Simulation summary

CsHO (Pnma) by SevenNet-l3i5 (machine-learned potential) => formation energy -1.28 eV per atom; vs measured: CsHO (Cmcm): formation enthalpy = -416.2 kJ/mol, or -1.438 eV/atom (298.15 K)